Relaxed structures from a DFT study of the etch step (*O)2SiF2 + HF(g) + HF(g) → (*O)SiF3 + *OH + HF(g) (HF breaking the Si-O back bond, with a second HF as the proton's relay; once the site has reacted with 2 HF) on bare α-quartz SiO2(0001), closed by siloxane bridges

They can include metastable forms, forms that only their symmetry keeps from distorting, and reference structures, such as a clean host or a free molecule. Many lattices were held, and may come from another functional. Learned potentials proposed many of the starting structures, and made any amorphous part.

A slab (4 F, 18 H, 77 O and 35 Si atoms), relaxed in r2SCAN+rVV10 with the first 56 atoms held:
134
Lattice="12.8783 0 0 -6.4392 11.153 0 0 0 25" pbc="T T F"
O 4.898 0.035 6
H 0.004 0.703 6.009
O 0.299 1.628 6
H 8.283 2.296 6.009
O 8.578 3.221 6
H 3.683 3.89 6.009
O 3.978 4.815 6
H -0.916 5.483 6.009
O -0.621 6.408 6
H 7.363 7.076 6.009
O 7.658 8.001 6
H 2.764 8.669 6.009
O 3.058 9.595 6
H -1.836 10.263 6.009
H 6.634 0.006 6.192
H 2.035 1.599 6.192
H 10.314 3.192 6.192
H 5.714 4.786 6.192
H 1.115 6.379 6.192
H -3.484 7.972 6.192
H 4.794 9.565 6.192
O 7.541 0.274 6.441
O 2.942 1.867 6.441
O -1.658 3.46 6.441
O 6.621 5.053 6.441
O 2.022 6.647 6.441
O -2.578 8.24 6.441
O 5.701 9.833 6.441
Si 4.106 0.968 7.098
Si -0.493 2.562 7.098
Si 7.786 4.155 7.098
Si 3.187 5.748 7.098
Si -1.413 7.341 7.098
Si 6.866 8.935 7.098
Si 2.267 10.528 7.098
O 9.677 0.513 7.697
O 5.077 2.107 7.697
O 0.478 3.7 7.697
O 8.757 5.293 7.697
O 4.157 6.887 7.697
O -0.442 8.48 7.697
O -5.042 10.073 7.697
O -0.869 1.538 8.291
O 7.41 3.131 8.291
O 2.81 4.724 8.291
O -1.789 6.317 8.291
O 6.49 7.911 8.291
O 1.891 9.504 8.291
O -2.709 11.097 8.291
Si 10.744 0.739 8.89
Si 6.144 2.333 8.89
Si 1.545 3.926 8.89
Si -3.054 5.519 8.89
Si 5.225 7.113 8.89
Si 0.625 8.706 8.89
Si -3.974 10.299 8.89
O 10.224 4.054 9.406
O 4.724 10.443 9.449
O 6.544 0.88 9.453
O 1.933 2.477 9.486
O 5.637 5.666 9.463
O 1.019 7.252 9.465
O -3.558 8.858 9.47
O 10.146 1.578 10.131
O 5.545 3.166 10.129
O 0.965 4.756 10.138
O -3.622 6.357 10.139
O 4.603 7.943 10.117
O 0.039 9.545 10.133
O -4.589 11.14 10.134
Si 1.868 1.476 10.74
Si 10.253 3.093 10.698
Si 5.562 4.665 10.719
Si 0.954 6.26 10.732
Si -3.607 7.855 10.728
Si 4.634 9.44 10.701
Si 0.042 11.044 10.719
H -0.469 3.027 11.36
O -1.325 3.416 11.578
O 5.911 9.737 11.645
O 5.184 0.003 11.688
O 7.744 0.25 11.663
O 0.541 1.656 11.71
O 3.1 1.796 11.727
O 9.053 3.344 11.747
O 4.26 4.778 11.68
O 6.827 4.987 11.673
O -0.347 6.326 11.688
O 2.216 6.613 11.683
O 7.966 7.951 11.685
O -2.354 8.21 11.685
O 3.346 9.586 11.672
Si 7.91 0.361 13.273
Si 0.532 1.409 13.339
Si 3.262 1.891 13.342
Si 8.963 3.077 13.344
Si 4.229 4.625 13.306
Si 6.977 5.053 13.287
Si -0.371 6.123 13.316
Si 2.34 6.704 13.302
Si 7.944 7.771 13.306
Si -2.209 8.258 13.305
Si 3.328 9.424 13.296
Si 6.077 9.826 13.252
Si -1.262 10.991 13.315
O 8.992 1.492 13.612
H -0.983 4.056 13.646
O -5.729 10.976 13.574
O 4.274 3.07 13.717
O 8.016 6.211 13.695
O 3.371 7.87 13.699
O -1.189 9.432 13.711
O 7.539 3.653 13.839
O -0.196 4.609 13.802
O -1.719 6.825 13.847
O 3.833 0.494 13.895
O 6.457 0.618 13.924
O 2.903 5.308 13.875
O 5.532 5.338 13.937
O 0.884 6.959 13.925
O 6.586 8.424 13.852
O -3.666 8.532 13.945
O 2.006 10.114 13.866
O 4.639 10.152 13.913
O 1.803 2.157 13.983
O -0.81 1.871 14.109
O 10.146 3.779 14.194
H 9.936 4.513 14.8
Si 11.737 1.829 15.684
F 10.269 1.428 16.019
F -0.184 0.802 16.382
F -0.865 3.225 16.376
F -2.564 5.297 16.385
H -1.844 4.729 16.56

A slab (4 F, 18 H, 77 O and 35 Si atoms), relaxed in r2SCAN+rVV10 with the first 56 atoms held:
134
Lattice="12.8783 0 0 -6.4392 11.153 0 0 0 25" pbc="T T F"
O 4.898 0.035 6
H 0.004 0.703 6.009
O 0.299 1.628 6
H 8.283 2.296 6.009
O 8.578 3.221 6
H 3.683 3.89 6.009
O 3.978 4.815 6
H -0.916 5.483 6.009
O -0.621 6.408 6
H 7.363 7.076 6.009
O 7.658 8.001 6
H 2.764 8.669 6.009
O 3.058 9.595 6
H -1.836 10.263 6.009
H 6.634 0.006 6.192
H 2.035 1.599 6.192
H 10.314 3.192 6.192
H 5.714 4.786 6.192
H 1.115 6.379 6.192
H -3.484 7.972 6.192
H 4.794 9.565 6.192
O 7.541 0.274 6.441
O 2.942 1.867 6.441
O -1.658 3.46 6.441
O 6.621 5.053 6.441
O 2.022 6.647 6.441
O -2.578 8.24 6.441
O 5.701 9.833 6.441
Si 4.106 0.968 7.098
Si -0.493 2.562 7.098
Si 7.786 4.155 7.098
Si 3.187 5.748 7.098
Si -1.413 7.341 7.098
Si 6.866 8.935 7.098
Si 2.267 10.528 7.098
O 9.677 0.513 7.697
O 5.077 2.107 7.697
O 0.478 3.7 7.697
O 8.757 5.293 7.697
O 4.157 6.887 7.697
O -0.442 8.48 7.697
O -5.042 10.073 7.697
O -0.869 1.538 8.291
O 7.41 3.131 8.291
O 2.81 4.724 8.291
O -1.789 6.317 8.291
O 6.49 7.911 8.291
O 1.891 9.504 8.291
O -2.709 11.097 8.291
Si 10.744 0.739 8.89
Si 6.144 2.333 8.89
Si 1.545 3.926 8.89
Si -3.054 5.519 8.89
Si 5.225 7.113 8.89
Si 0.625 8.706 8.89
Si -3.974 10.299 8.89
O 10.177 4.058 9.435
O 1.08 7.27 9.448
O -3.558 8.851 9.449
O 6.546 0.881 9.457
O 1.9 2.474 9.507
O 5.655 5.671 9.467
O 4.718 10.452 9.477
O 10.107 1.572 10.126
O 5.525 3.163 10.117
O 0.994 4.788 10.125
O -3.622 6.363 10.137
O 4.629 7.949 10.127
O 0.042 9.541 10.136
O -4.565 11.128 10.143
Si 10.323 3.072 10.689
Si 5.582 4.658 10.712
Si 0.977 6.284 10.714
Si -3.623 7.864 10.718
Si 4.635 9.441 10.729
Si 0.046 11.041 10.721
Si 1.896 1.46 10.755
H -0.446 2.546 11.325
O -1.069 3.306 11.257
O -0.361 6.43 11.611
O 7.746 0.262 11.666
O 3.14 1.811 11.712
O 4.293 4.8 11.682
O 6.878 4.901 11.65
O 2.207 6.591 11.717
O 7.939 7.972 11.66
O -2.383 8.234 11.685
O 3.331 9.531 11.688
O 5.888 9.783 11.693
O -1.251 11.138 11.69
O 0.594 1.536 11.766
O 9.32 3.387 11.911
H -0.677 4.055 12.601
Si -0.421 6.112 13.221
Si 7.893 0.331 13.281
Si 3.294 1.895 13.33
Si 4.278 4.61 13.304
Si 7.035 5.024 13.263
Si 2.316 6.634 13.339
Si 7.922 7.774 13.282
Si -2.236 8.256 13.304
Si 3.287 9.369 13.313
Si 6.035 9.822 13.309
Si -1.272 10.973 13.316
Si 0.568 1.382 13.426
O -0.347 4.522 13.414
Si 9.043 3.03 13.467
O 8.044 6.211 13.637
O 8.99 1.432 13.668
O 4.34 3.049 13.691
O -1.204 9.416 13.72
O -5.778 10.955 13.709
O 7.612 3.646 13.849
O -1.74 6.812 13.815
O 3.308 7.827 13.753
O 6.556 8.396 13.844
O 3.823 0.48 13.882
O 6.443 0.603 13.929
O 2.941 5.256 13.889
O 5.59 5.314 13.918
O -3.694 8.536 13.938
O 1.95 10.062 13.851
O 4.581 10.106 13.948
O -0.811 1.949 13.987
O 1.845 2.179 13.974
O 0.844 6.815 13.956
O 10.14 3.609 14.494
Si -1.499 2.823 15.147
F -0.596 3.744 16.02
F 10.752 1.766 16.175
F 0.723 1.116 16.323
H 11.15 0.131 16.634
H 0.221 0.385 16.637
F 5.304 10.607 16.898

A slab (4 F, 18 H, 77 O and 35 Si atoms), relaxed in r2SCAN+rVV10 with the first 56 atoms held:
134
Lattice="12.8783 0 0 -6.4392 11.153 0 0 0 25" pbc="T T F"
O 4.898 0.035 6
H 0.004 0.703 6.009
O 0.299 1.628 6
H 8.283 2.296 6.009
O 8.578 3.221 6
H 3.683 3.89 6.009
O 3.978 4.815 6
H -0.916 5.483 6.009
O -0.621 6.408 6
H 7.363 7.076 6.009
O 7.658 8.001 6
H 2.764 8.669 6.009
O 3.058 9.595 6
H -1.836 10.263 6.009
H 6.634 0.006 6.192
H 2.035 1.599 6.192
H 10.314 3.192 6.192
H 5.714 4.786 6.192
H 1.115 6.379 6.192
H -3.484 7.972 6.192
H 4.794 9.565 6.192
O 7.541 0.274 6.441
O 2.942 1.867 6.441
O -1.658 3.46 6.441
O 6.621 5.053 6.441
O 2.022 6.647 6.441
O -2.578 8.24 6.441
O 5.701 9.833 6.441
Si 4.106 0.968 7.098
Si -0.493 2.562 7.098
Si 7.786 4.155 7.098
Si 3.187 5.748 7.098
Si -1.413 7.341 7.098
Si 6.866 8.935 7.098
Si 2.267 10.528 7.098
O 9.677 0.513 7.697
O 5.077 2.107 7.697
O 0.478 3.7 7.697
O 8.757 5.293 7.697
O 4.157 6.887 7.697
O -0.442 8.48 7.697
O -5.042 10.073 7.697
O -0.869 1.538 8.291
O 7.41 3.131 8.291
O 2.81 4.724 8.291
O -1.789 6.317 8.291
O 6.49 7.911 8.291
O 1.891 9.504 8.291
O -2.709 11.097 8.291
Si 10.744 0.739 8.89
Si 6.144 2.333 8.89
Si 1.545 3.926 8.89
Si -3.054 5.519 8.89
Si 5.225 7.113 8.89
Si 0.625 8.706 8.89
Si -3.974 10.299 8.89
O 10.169 4.055 9.431
O 1.09 7.268 9.435
O 6.547 0.881 9.457
O 1.904 2.476 9.513
O 5.645 5.67 9.475
O -3.56 8.851 9.451
O 4.719 10.455 9.481
O 10.101 1.57 10.125
O 5.517 3.16 10.114
O 0.992 4.788 10.123
O -3.615 6.363 10.139
O 4.631 7.952 10.127
O 0.049 9.542 10.139
O -4.561 11.13 10.144
Si 10.321 3.07 10.683
Si 5.568 4.652 10.716
Si 0.978 6.287 10.702
Si -3.623 7.865 10.723
Si 4.634 9.443 10.732
Si 0.048 11.044 10.724
Si 1.899 1.46 10.758
O -1.066 3.301 11.237
H -0.448 2.539 11.304
O -0.368 6.443 11.583
O 7.749 0.273 11.669
O 3.122 1.815 11.736
O 4.281 4.782 11.691
O 6.866 4.889 11.655
O 2.205 6.587 11.711
O 7.927 7.96 11.652
O -2.396 8.243 11.698
O 3.329 9.53 11.69
O 5.885 9.791 11.697
O -1.25 11.145 11.69
O 0.586 1.53 11.76
O 9.333 3.394 11.919
H -0.665 4.053 12.571
Si -0.429 6.114 13.189
Si 7.892 0.334 13.286
Si 4.258 4.603 13.314
Si 7.02 5.022 13.265
Si 2.299 6.635 13.334
Si 7.914 7.771 13.274
Si -2.244 8.254 13.325
Si 3.278 9.366 13.317
Si 6.022 9.813 13.316
Si -1.267 10.963 13.318
Si 0.546 1.373 13.411
Si 3.281 1.878 13.356
O -0.334 4.524 13.379
Si 9.038 3.029 13.466
O 8.037 6.205 13.634
O 8.994 1.437 13.672
O 4.308 3.046 13.722
O -1.19 9.404 13.703
O -5.8 10.953 13.728
O -1.773 6.774 13.772
O 3.295 7.823 13.75
O 6.544 8.382 13.836
O 1.943 10.063 13.848
O 3.824 0.464 13.888
O 6.441 0.609 13.926
O 7.616 3.653 13.859
O 2.92 5.257 13.889
O 5.576 5.305 13.922
O 0.822 6.827 13.935
O -3.711 8.537 13.932
O -0.82 1.947 13.998
O 1.825 2.135 14.009
O 4.573 10.094 13.955
O 10.137 3.628 14.511
Si -1.516 2.791 15.178
H 9.824 5.213 15.447
F -0.571 3.732 15.989
F 10.771 1.769 16.211
F -3.188 5.737 16.214
H -2.414 7.251 16.286
F -2.012 8.097 16.257

A slab (4 F, 18 H, 77 O and 35 Si atoms), relaxed in r2SCAN+rVV10 with the first 56 atoms held:
134
Lattice="12.8783 0 0 -6.4392 11.153 0 0 0 25" pbc="T T F"
O 4.898 0.035 6
H 0.004 0.703 6.009
O 0.299 1.628 6
H 8.283 2.296 6.009
O 8.578 3.221 6
H 3.683 3.89 6.009
O 3.978 4.815 6
H -0.916 5.483 6.009
O -0.621 6.408 6
H 7.363 7.076 6.009
O 7.658 8.001 6
H 2.764 8.669 6.009
O 3.058 9.595 6
H -1.836 10.263 6.009
H 6.634 0.006 6.192
H 2.035 1.599 6.192
H 10.314 3.192 6.192
H 5.714 4.786 6.192
H 1.115 6.379 6.192
H -3.484 7.972 6.192
H 4.794 9.565 6.192
O 7.541 0.274 6.441
O 2.942 1.867 6.441
O -1.658 3.46 6.441
O 6.621 5.053 6.441
O 2.022 6.647 6.441
O -2.578 8.24 6.441
O 5.701 9.833 6.441
Si 4.106 0.968 7.098
Si -0.493 2.562 7.098
Si 7.786 4.155 7.098
Si 3.187 5.748 7.098
Si -1.413 7.341 7.098
Si 6.866 8.935 7.098
Si 2.267 10.528 7.098
O 9.677 0.513 7.697
O 5.077 2.107 7.697
O 0.478 3.7 7.697
O 8.757 5.293 7.697
O 4.157 6.887 7.697
O -0.442 8.48 7.697
O -5.042 10.073 7.697
O -0.869 1.538 8.291
O 7.41 3.131 8.291
O 2.81 4.724 8.291
O -1.789 6.317 8.291
O 6.49 7.911 8.291
O 1.891 9.504 8.291
O -2.709 11.097 8.291
Si 10.744 0.739 8.89
Si 6.144 2.333 8.89
Si 1.545 3.926 8.89
Si -3.054 5.519 8.89
Si 5.225 7.113 8.89
Si 0.625 8.706 8.89
Si -3.974 10.299 8.89
O 10.182 4.06 9.434
O 1.089 7.271 9.445
O -3.557 8.851 9.447
O 6.544 0.88 9.455
O 1.907 2.479 9.515
O 5.648 5.672 9.477
O 4.724 10.455 9.478
O 10.108 1.574 10.124
O 5.522 3.162 10.116
O 0.982 4.791 10.12
O -3.631 6.359 10.134
O 4.629 7.953 10.125
O 0.035 9.539 10.133
O -4.559 11.131 10.145
Si 10.318 3.074 10.691
Si 5.578 4.653 10.72
Si 0.981 6.286 10.709
Si -3.63 7.86 10.71
Si 4.64 9.444 10.73
Si 0.043 11.04 10.719
Si 1.898 1.462 10.761
H -0.451 2.557 11.326
O -1.081 3.311 11.275
O -0.359 6.457 11.607
O 7.743 0.252 11.663
O 3.128 1.812 11.735
O 4.293 4.784 11.697
O 6.876 4.893 11.656
O 2.211 6.577 11.715
O 7.941 7.975 11.66
O -2.379 8.214 11.673
O 3.337 9.538 11.689
O 5.896 9.78 11.694
O -1.256 11.141 11.686
O 0.589 1.541 11.761
O 9.305 3.39 11.903
H -0.671 4.048 12.627
Si -0.389 6.115 13.208
Si 7.899 0.323 13.279
Si 4.278 4.601 13.321
Si 7.041 5.009 13.269
Si 2.329 6.637 13.336
Si 7.922 7.767 13.28
Si -2.232 8.264 13.283
Si 3.295 9.372 13.315
Si 6.039 9.818 13.313
Si -1.264 10.974 13.313
Si 0.547 1.378 13.416
Si 3.282 1.882 13.355
O -0.291 4.536 13.404
Si 9.057 3.019 13.464
O 9 1.421 13.646
O 8.054 6.203 13.625
O 4.319 3.042 13.72
O 3.327 7.825 13.739
O -1.191 9.409 13.7
O -5.77 10.95 13.708
O -1.731 6.806 13.818
O 6.563 8.39 13.846
O 1.949 10.05 13.844
O 3.828 0.466 13.889
O 6.448 0.602 13.924
O 7.628 3.639 13.856
O 2.943 5.261 13.899
O 5.598 5.299 13.928
O 0.853 6.843 13.949
O -3.682 8.518 13.934
O -0.815 1.927 14.002
O 1.831 2.14 14.008
O 4.589 10.1 13.951
O 10.179 3.585 14.467
Si -1.553 2.726 15.213
H -2.527 6.346 15.271
F -0.54 3.609 16.009
F -2.963 6.319 16.11
F 10.753 1.614 16.155
H 9.831 4.861 16.849
F 9.836 3.98 17.176

A slab (3 F, 17 H, 77 O and 35 Si atoms), relaxed in r2SCAN+rVV10 with the first 56 atoms held:
132
Lattice="12.8783 0 0 -6.4392 11.153 0 0 0 25" pbc="T T F"
O 4.898 0.035 6
H 0.004 0.703 6.009
O 0.299 1.628 6
H 8.283 2.296 6.009
O 8.578 3.221 6
H 3.683 3.89 6.009
O 3.978 4.815 6
H -0.916 5.483 6.009
O -0.621 6.408 6
H 7.363 7.076 6.009
O 7.658 8.001 6
H 2.764 8.669 6.009
O 3.058 9.595 6
H -1.836 10.263 6.009
H 6.634 0.006 6.192
H 2.035 1.599 6.192
H 10.314 3.192 6.192
H 5.714 4.786 6.192
H 1.115 6.379 6.192
H -3.484 7.972 6.192
H 4.794 9.565 6.192
O 7.541 0.274 6.441
O 2.942 1.867 6.441
O -1.658 3.46 6.441
O 6.621 5.053 6.441
O 2.022 6.647 6.441
O -2.578 8.24 6.441
O 5.701 9.833 6.441
Si 4.106 0.968 7.098
Si -0.493 2.562 7.098
Si 7.786 4.155 7.098
Si 3.187 5.748 7.098
Si -1.413 7.341 7.098
Si 6.866 8.935 7.098
Si 2.267 10.528 7.098
O 9.677 0.513 7.697
O 5.077 2.107 7.697
O 0.478 3.7 7.697
O 8.757 5.293 7.697
O 4.157 6.887 7.697
O -0.442 8.48 7.697
O -5.042 10.073 7.697
O -0.869 1.538 8.291
O 7.41 3.131 8.291
O 2.81 4.724 8.291
O -1.789 6.317 8.291
O 6.49 7.911 8.291
O 1.891 9.504 8.291
O -2.709 11.097 8.291
Si 10.744 0.739 8.89
Si 6.144 2.333 8.89
Si 1.545 3.926 8.89
Si -3.054 5.519 8.89
Si 5.225 7.113 8.89
Si 0.625 8.706 8.89
Si -3.974 10.299 8.89
O 10.165 4.054 9.442
O 1.061 7.261 9.449
O 6.549 0.882 9.463
O 1.888 2.491 9.521
O 5.639 5.666 9.466
O -3.554 8.85 9.45
O 4.697 10.444 9.469
O 10.159 1.591 10.143
O 5.505 3.158 10.107
O 0.91 4.791 10.104
O -3.625 6.362 10.135
O 4.618 7.946 10.123
O -4.575 11.13 10.124
O 0.076 9.548 10.15
Si 10.371 3.089 10.714
H -0.381 3.891 10.69
Si 5.561 4.647 10.709
Si 0.948 6.3 10.725
Si -3.638 7.864 10.719
Si 4.612 9.44 10.728
Si 0.054 11.054 10.739
Si 1.839 1.453 10.763
O -1.032 3.444 11.263
O 6.867 4.881 11.633
O -0.384 6.4 11.632
O 7.733 0.323 11.699
O 0.543 1.496 11.722
O 3.096 1.814 11.708
O 4.274 4.778 11.683
O 2.189 6.558 11.712
O 7.919 7.972 11.652
O -2.398 8.216 11.694
O 3.292 9.525 11.668
O 5.854 9.776 11.702
O -1.257 11.127 11.692
O 9.438 3.325 12.005
H -0.667 4.041 12.658
Si 7.012 4.999 13.247
Si 7.86 0.346 13.323
Si 3.21 1.876 13.329
Si 4.246 4.578 13.306
Si -0.44 6.11 13.255
Si 2.301 6.625 13.338
Si 7.883 7.77 13.275
Si -2.268 8.253 13.315
Si 3.242 9.369 13.296
Si 5.987 9.83 13.322
Si -1.31 10.974 13.319
Si 0.451 1.406 13.354
Si 9.051 3.006 13.542
O -0.356 4.523 13.474
O 8.006 6.201 13.614
O 4.265 3.023 13.709
O 3.285 7.822 13.729
O -1.242 9.415 13.73
O -5.874 10.99 13.74
O 8.956 1.423 13.785
O 7.582 3.612 13.814
O -1.765 6.808 13.835
O 6.526 8.4 13.842
O 1.894 10.043 13.828
O 3.767 0.463 13.866
O -0.926 1.965 13.944
O 2.918 5.249 13.889
O 5.568 5.275 13.909
O -3.729 8.519 13.94
O 4.526 10.089 13.948
O 6.397 0.602 13.95
O 1.755 2.157 13.96
O 0.83 6.83 13.954
H -0.913 2.905 14.189
O 10.034 3.728 14.599
Si 10.127 4.361 16.066
F -1.308 4.932 16.275
F 9.088 5.512 16.276
F 9.863 3.261 17.148

A slab (3 F, 17 H, 77 O and 35 Si atoms), relaxed in r2SCAN+rVV10 with the first 56 atoms held:
132
Lattice="12.8783 0 0 -6.4392 11.153 0 0 0 25" pbc="T T F"
O 4.898 0.035 6
H 0.004 0.703 6.009
O 0.299 1.628 6
H 8.283 2.296 6.009
O 8.578 3.221 6
H 3.683 3.89 6.009
O 3.978 4.815 6
H -0.916 5.483 6.009
O -0.621 6.408 6
H 7.363 7.076 6.009
O 7.658 8.001 6
H 2.764 8.669 6.009
O 3.058 9.595 6
H -1.836 10.263 6.009
H 6.634 0.006 6.192
H 2.035 1.599 6.192
H 10.314 3.192 6.192
H 5.714 4.786 6.192
H 1.115 6.379 6.192
H -3.484 7.972 6.192
H 4.794 9.565 6.192
O 7.541 0.274 6.441
O 2.942 1.867 6.441
O -1.658 3.46 6.441
O 6.621 5.053 6.441
O 2.022 6.647 6.441
O -2.578 8.24 6.441
O 5.701 9.833 6.441
Si 4.106 0.968 7.098
Si -0.493 2.562 7.098
Si 7.786 4.155 7.098
Si 3.187 5.748 7.098
Si -1.413 7.341 7.098
Si 6.866 8.935 7.098
Si 2.267 10.528 7.098
O 9.677 0.513 7.697
O 5.077 2.107 7.697
O 0.478 3.7 7.697
O 8.757 5.293 7.697
O 4.157 6.887 7.697
O -0.442 8.48 7.697
O -5.042 10.073 7.697
O -0.869 1.538 8.291
O 7.41 3.131 8.291
O 2.81 4.724 8.291
O -1.789 6.317 8.291
O 6.49 7.911 8.291
O 1.891 9.504 8.291
O -2.709 11.097 8.291
Si 10.744 0.739 8.89
Si 6.144 2.333 8.89
Si 1.545 3.926 8.89
Si -3.054 5.519 8.89
Si 5.225 7.113 8.89
Si 0.625 8.706 8.89
Si -3.974 10.299 8.89
O 10.223 4.053 9.403
O 6.542 0.88 9.457
O 1.932 2.479 9.492
O 5.633 5.662 9.454
O 1.023 7.251 9.458
O -3.556 8.86 9.473
O 4.725 10.444 9.453
O 10.14 1.578 10.128
O 5.546 3.165 10.13
O 0.962 4.758 10.135
O -3.62 6.356 10.14
O 4.61 7.943 10.121
O 0.049 9.544 10.138
O -4.592 11.14 10.132
Si 1.866 1.475 10.746
Si 10.246 3.091 10.694
Si 5.556 4.666 10.713
Si 0.954 6.262 10.727
Si -3.605 7.854 10.729
Si 4.639 9.441 10.705
Si 0.051 11.044 10.725
H -0.479 3.003 11.366
O -1.331 3.41 11.573
O 5.915 9.738 11.649
O 7.751 0.262 11.668
O 0.544 1.657 11.719
O 3.105 1.783 11.727
O 9.043 3.346 11.739
O 4.254 4.776 11.673
O 6.82 5.001 11.664
O -0.352 6.34 11.676
O 2.213 6.615 11.681
O 7.97 7.949 11.688
O -2.353 8.205 11.691
O 3.349 9.582 11.673
O -1.246 11.143 11.697
Si 7.919 0.366 13.28
Si 3.268 1.882 13.343
Si 8.954 3.082 13.337
Si 4.222 4.621 13.299
Si 6.965 5.054 13.277
Si -0.365 6.113 13.301
Si 2.336 6.703 13.3
Si 7.944 7.768 13.307
Si -2.206 8.245 13.309
Si 3.331 9.422 13.299
Si 6.079 9.829 13.258
Si -1.254 10.981 13.324
Si 0.532 1.416 13.354
O 8.997 1.503 13.621
H -0.927 4.015 13.591
O -5.731 10.98 13.584
O 4.281 3.066 13.708
O 8.014 6.203 13.695
O 3.366 7.867 13.7
O -1.188 9.418 13.721
O 7.523 3.651 13.821
O -0.166 4.596 13.756
O -1.724 6.799 13.845
O 3.842 0.487 13.901
O 6.463 0.609 13.931
O 2.897 5.303 13.868
O 5.522 5.344 13.928
O 0.877 6.959 13.918
O 6.591 8.425 13.855
O 2.012 10.117 13.867
O 4.641 10.146 13.916
O 1.813 2.155 13.985
O -3.661 8.511 13.957
O -0.807 1.894 14.114
O 10.124 3.805 14.2
H 9.944 4.695 14.53
Si 11.763 1.905 15.705
F 10.31 1.434 16.026
F -0.884 3.312 16.343
F -0.122 0.899 16.394

A slab (4 F, 18 H, 77 O and 35 Si atoms), relaxed in r2SCAN+rVV10 with the first 56 atoms held:
134
Lattice="12.8783 0 0 -6.4392 11.153 0 0 0 25" pbc="T T F"
O 4.898 0.035 6
H 0.004 0.703 6.009
O 0.299 1.628 6
H 8.283 2.296 6.009
O 8.578 3.221 6
H 3.683 3.89 6.009
O 3.978 4.815 6
H -0.916 5.483 6.009
O -0.621 6.408 6
H 7.363 7.076 6.009
O 7.658 8.001 6
H 2.764 8.669 6.009
O 3.058 9.595 6
H -1.836 10.263 6.009
H 6.634 0.006 6.192
H 2.035 1.599 6.192
H 10.314 3.192 6.192
H 5.714 4.786 6.192
H 1.115 6.379 6.192
H -3.484 7.972 6.192
H 4.794 9.565 6.192
O 7.541 0.274 6.441
O 2.942 1.867 6.441
O -1.658 3.46 6.441
O 6.621 5.053 6.441
O 2.022 6.647 6.441
O -2.578 8.24 6.441
O 5.701 9.833 6.441
Si 4.106 0.968 7.098
Si -0.493 2.562 7.098
Si 7.786 4.155 7.098
Si 3.187 5.748 7.098
Si -1.413 7.341 7.098
Si 6.866 8.935 7.098
Si 2.267 10.528 7.098
O 9.677 0.513 7.697
O 5.077 2.107 7.697
O 0.478 3.7 7.697
O 8.757 5.293 7.697
O 4.157 6.887 7.697
O -0.442 8.48 7.697
O -5.042 10.073 7.697
O -0.869 1.538 8.291
O 7.41 3.131 8.291
O 2.81 4.724 8.291
O -1.789 6.317 8.291
O 6.49 7.911 8.291
O 1.891 9.504 8.291
O -2.709 11.097 8.291
Si 10.744 0.739 8.89
Si 6.144 2.333 8.89
Si 1.545 3.926 8.89
Si -3.054 5.519 8.89
Si 5.225 7.113 8.89
Si 0.625 8.706 8.89
Si -3.974 10.299 8.89
O 10.169 4.059 9.439
O 1.087 7.271 9.445
O -3.554 8.851 9.447
O 6.54 0.88 9.458
O 1.902 2.474 9.509
O 5.662 5.676 9.475
O 4.72 10.452 9.476
O 10.107 1.572 10.125
O 5.526 3.165 10.116
O 0.992 4.791 10.122
O -3.618 6.365 10.139
O 4.617 7.947 10.121
O 0.039 9.54 10.135
O -4.562 11.127 10.145
Si 10.33 3.072 10.692
Si 5.589 4.657 10.717
Si 0.979 6.286 10.711
Si -3.62 7.865 10.713
Si 4.628 9.438 10.724
Si 0.045 11.04 10.722
Si 1.896 1.46 10.757
O -1.055 3.308 11.234
H -0.439 2.544 11.322
O -0.36 6.451 11.605
O 7.743 0.262 11.666
O 3.14 1.81 11.715
O 4.304 4.8 11.691
O 6.889 4.892 11.654
O 2.211 6.581 11.716
O 7.946 7.976 11.663
O -2.39 8.245 11.691
O 3.329 9.538 11.686
O 5.89 9.757 11.684
O -1.252 11.128 11.694
O 0.595 1.537 11.765
O 9.343 3.391 11.926
H -0.661 4.049 12.594
Si -0.408 6.107 13.213
Si 7.899 0.329 13.282
Si 3.289 1.893 13.334
Si 4.286 4.608 13.313
Si 7.051 5.006 13.267
Si 2.321 6.633 13.337
Si 7.915 7.76 13.275
Si -2.217 8.25 13.301
Si 3.29 9.372 13.313
Si 6.037 9.817 13.299
Si -1.265 10.977 13.32
Si 0.56 1.372 13.427
O -0.304 4.522 13.389
Si 9.075 3.022 13.484
O 8.057 6.206 13.633
O 9.001 1.422 13.658
O 4.335 3.045 13.697
O 3.317 7.826 13.741
O -1.212 9.419 13.739
O -5.748 10.933 13.67
O -1.736 6.805 13.807
O 1.947 10.055 13.845
O 3.821 0.474 13.882
O 6.447 0.606 13.929
O 7.64 3.64 13.859
O 2.952 5.262 13.896
O 5.608 5.3 13.924
O 6.569 8.397 13.855
O 4.59 10.101 13.941
O -0.824 1.911 13.98
O 1.841 2.16 13.983
O 0.848 6.824 13.95
O -3.692 8.536 13.95
O 10.174 3.578 14.515
Si -1.514 2.723 15.199
H -3.98 9.571 15.292
F -0.546 3.638 16.01
F -4.131 10.015 16.114
H 1.253 0.126 16.232
F 10.732 1.696 16.2
F 0.65 0.849 16.266
